Calculated properties

CCSD(T)//ωB97X-D3(BJ) gives gaseous MoO(NH2)2 (name: diamidooxomolybdenum) (remark: not checked against measurements; a ground state's spin is unsure) a vertical ionization energy of 7.00 eV, an adiabatic ionization energy of 7.02 eV, a vertical electron affinity of 0.06 eV and an adiabatic electron affinity of 0.94 eV.
CCSD(T)//ωB97X-D3(BJ) predicts that gaseous IrI(CO)3 (name: tricarbonyliodoiridium) (remark: not checked against measurements) has a vertical ionization energy of 8.65 eV, an adiabatic ionization energy of 8.66 eV and an adiabatic electron affinity of 1.70 eV.
PBE0-D3(BJ)//ωB97X-D3(BJ) predicts that gaseous V(NEtMe) (name: (ethylmethylamido)vanadium) (remark: not checked against measurements) has a vertical ionization energy of 6.15 eV, an adiabatic ionization energy (the cation is rearranged) of 5.87 eV, a vertical electron affinity of 0.34 eV, an adiabatic electron affinity of 0.43 eV and an anion vertical detachment energy of 0.47 eV.
CCSD(T)//ωB97X-D3(BJ) gives gaseous AlClBr (name: bromochloroaluminium) (remark: not checked against measurements) a vertical ionization energy of 8.62 eV, a vertical electron affinity of 1.93 eV, an adiabatic electron affinity of 2.43 eV and an anion vertical detachment energy of 2.95 eV.